{"compound": "Hf₅Si₃ (10-10) on top of Al (110)", "method": "r2SCAN+rVV10", "ideal work of separation (W_sep) [J/m2]": 3.27, "smallest cross-interface atomic separation [Å]": 2.53, "contact potential Vc [eV]": -0.545}
{"compound": "Hf₅Te₄ (100) on top of HoS (100), coincidence cell 2", "method": "r2SCAN+rVV10", "ideal work of separation (W_sep) [J/m2]": 0.471, "smallest cross-interface atomic separation [Å]": 3.10, "contact potential Vc [eV]": 1.53}
{"compound": "Pt (111) on top of ScB₁₂ (111), coincidence cell 2", "method": "r2SCAN+rVV10", "ideal work of separation (W_sep) [J/m2]": 4.96, "smallest cross-interface atomic separation [Å]": 2.07, "contact potential Vc [eV]": 0.488}
{"compound": "ZnSnSb₂ (110) on top of SrCuAs (10-10)", "method": "r2SCAN+rVV10", "ideal work of separation (W_sep) [J/m2]": 0.825, "smallest cross-interface atomic separation [Å]": 2.45, "interface dipole [eV]": 0.915}
{"compound": "Cs₂O (0001) on top of GaAs (111)B", "method": "r2SCAN+rVV10", "ideal work of separation (W_sep) [J/m2]": 0.488, "smallest cross-interface atomic separation [Å]": 3.48, "interface dipole [eV]": -2.75}
{"compound": "Pnma BiF3(010) on P4/nmm BaHCl(001)", "method": "r2SCAN+rVV10", "ideal work of separation (W_sep) [J/m2]": 0.448, "smallest cross-interface atomic separation [Å]": 2.75, "interface dipole [eV]": 0.164}
{"compound": "α-W (100) on top of HfN (100), coincidence cell 2", "method": "r2SCAN+rVV10", "ideal work of separation (W_sep) [J/m2]": 3.23, "smallest cross-interface atomic separation [Å]": 2.47, "contact potential Vc [eV]": 2.01}
{"compound": "Pd₃Te₂ (110) on top of BaMg₂As₂ (0001)", "method": "r2SCAN+rVV10", "remark": "this method failed a lab check: work of separation", "ideal work of separation (W_sep) [J/m2]": 1.19}